[HSE06 with spin–orbit coupling] Bi3InS6 in Cmc21, electrons: Seebeck coefficient at 900 K (doping 1e+18 per cm³) = -683 μV/K, Seebeck coefficient at 900 K (doping 1e+19 per cm³) = -490 μV/K, Seebeck coefficient at 900 K (doping 1e+20 per cm³) = -294 μV/K, Seebeck coefficient at 900 K (doping 1e+21 per cm³) = -108 μV/K
[HSE06 with spin–orbit coupling] BaAg₂SnSe₄ (barium silver tin selenide) in I222, electrons: Seebeck coefficient at 900 K (doping 1e+18 per cm³) = -492 μV/K, Seebeck coefficient at 900 K (doping 1e+19 per cm³) = -314 μV/K, Seebeck coefficient at 900 K (doping 1e+20 per cm³) = -161 μV/K, Seebeck coefficient at 900 K (doping 1e+21 per cm³) = -82 μV/K
[HSE06 with spin–orbit coupling] SrSe₂O₅ in P-1, electrons: Seebeck coefficient at 900 K (doping 1e+18 per cm³) = -738 μV/K, Seebeck coefficient at 900 K (doping 1e+19 per cm³) = -539 μV/K, Seebeck coefficient at 900 K (doping 1e+20 per cm³) = -341 μV/K, Seebeck coefficient at 900 K (doping 1e+21 per cm³) = -145 μV/K
[HSE06 with spin–orbit coupling] BaZnPb in P63/mmc, electrons: Seebeck coefficient at 900 K (doping 1e+18 per cm³) = -45 μV/K, Seebeck coefficient at 900 K (doping 1e+19 per cm³) = -46 μV/K, Seebeck coefficient at 900 K (doping 1e+20 per cm³) = -58 μV/K, Seebeck coefficient at 900 K (doping 1e+21 per cm³) = -95 μV/K